## Sc5GeSe5 in #12, (100)-oriented surface, 11.4 Å thick layer
r²SCAN+SOC results
density of states within about 0.2 eV of the Fermi level: 0.349 states/eV per atom

## Nb6Mo5Mn in #71, (001)-oriented surface, 6.7 Å thick layer
HSE06 hybrid DFT results
density of states within about 0.2 eV of the Fermi level: 0.871 states/eV per atom

## MnPt6Ni5 in #10, (001)-oriented surface, 12.9 Å thick layer
HSE06 hybrid DFT results
density of states within about 0.2 eV of the Fermi level: 0.278 states/eV per atom
spin polarisation near the Fermi level: -4.00 %
largest spin moment on one atom: 4.184 μB

## Ag4Cu, thin film exposing the (001) face, ~11 Å slab cut parallel to {103} of the tetragonal parent structure, with Au occupying the outermost Ag sites
DFT-LDA results
density of states within about 0.2 eV of the Fermi level: 0.291 states/eV per atom

## Mg4AlSn in #123, (101)-oriented surface, 15.4 Å thick layer
vdW-DF-C09 results
remark: doubtful
density of states within about 0.2 eV of the Fermi level: 0.350 states/eV per atom

## TaNbN in #164, (11-20)-oriented surface, 9.3 Å thick layer
DFT (PBEsol) results
density of states within about 0.2 eV of the Fermi level: 0.578 states/eV per atom

## AgSn2Bi in #63
DFT-LDA results
density of states within about 0.2 eV of the Fermi level: 0.469 states/eV per atom

## FeNi2, (001) film, about 9 Å thick, with Co for the outermost Fe
HSE06 hybrid DFT results
density of states within about 0.2 eV of the Fermi level: 0.227 states/eV per atom
spin polarisation near the Fermi level: -17.30 %
largest spin moment on one atom: 3.334 μB

## Ta2AgF12 in #2, isolated sheet, 2-layer slab
HSE12s results
density of states within about 0.2 eV of the Fermi level: 0.375 states/eV per atom

## CoNi5 in #187, (11-20)-oriented surface, 3.7 Å thick layer
r2SCAN meta-GGA results
density of states within about 0.2 eV of the Fermi level: 1.008 states/eV per atom
spin polarisation near the Fermi level: -70.63 %
largest spin moment on one atom: 2.181 μB

## Hf2CSi in #194, (11-20)-oriented surface, 4.9 Å thick layer
r2SCAN meta-GGA results
density of states within about 0.2 eV of the Fermi level: 0.694 states/eV per atom

## Ba4Sr3Ca2 in #12, (010)-oriented surface, 13.3 Å thick layer
optB88-vdW results
density of states within about 0.2 eV of the Fermi level: 1.439 states/eV per atom

## Y3N2 in #166, (11-20)-oriented surface, 6.9 Å thick layer
HSE03 results
density of states within about 0.2 eV of the Fermi level: 0.589 states/eV per atom

## LaRu2GeN in Cmcm, (100) surface, 7.9 Å film
HSE06 hybrid DFT results
density of states within about 0.2 eV of the Fermi level: 0.485 states/eV per atom

## Ir2CoZn in #119
r2SCAN meta-GGA results
density of states within about 0.2 eV of the Fermi level: 0.806 states/eV per atom
mean Fermi velocity: 3.233 10⁵ m/s

## Y2NBi in #129, (100)-oriented surface, 6.8 Å thick layer
r²SCAN+rVV10 results
density of states within about 0.2 eV of the Fermi level: 0.160 states/eV per atom